Computed values

When SrGeSe2 (space group Pmc21) is calculated with r²SCAN+rVV10, the lowest energy change on exchanging the positions of two dissimilar atoms is 1.16 eV.
When ZrFeSi (space group Pnma) (elements: metals) is calculated with r2SCAN, the lowest energy change on exchanging the positions of two dissimilar atoms is 2.72 eV.
We ran r2SCAN on Zn3Y (space group No. 62) and found that its lowest energy change on exchanging the positions of two dissimilar atoms is 2.02 eV.
We ran r2SCAN on Ir6AcSi4 (space group No. 187) and found that its lowest energy change on exchanging the positions of two dissimilar atoms is 2.84 eV.
We ran r2SCAN on InLaO (space group No. 129) and found that its lowest energy change on exchanging the positions of two dissimilar atoms is 3.00 eV.
When NbMn2 (space group P63/mmc) is calculated with r2SCAN, the lowest energy change on exchanging the positions of two dissimilar atoms is 0.93 eV.
When half-Heusler NiScSb (space group No. 216) (elements: metals) is calculated with r2SCAN (remark: another defect is cheaper), the lowest energy change on exchanging the positions of two dissimilar atoms is 6.48 eV.
When MgZr5In3 (space group P63/mcm) is calculated with r2SCAN, the lowest energy change on exchanging the positions of two dissimilar atoms is 0.67 eV.
We ran r2SCAN on CdAg2SiTe4 (space group No. 121) and found that its lowest energy change on exchanging the positions of two dissimilar atoms is 0.12 eV.
When Fe2PrGe2 (space group No. 139) is calculated with r2SCAN, the lowest energy change on exchanging the positions of two dissimilar atoms is 1.96 eV.
We ran r2SCAN on AgSbTe (space group No. 62) (elements: metals) and found that its lowest energy change on exchanging the positions of two dissimilar atoms is 0.97 eV.
When Sm3AgN (space group Imma) is calculated with r2SCAN, the lowest energy change on exchanging the positions of two dissimilar atoms is 3.29 eV.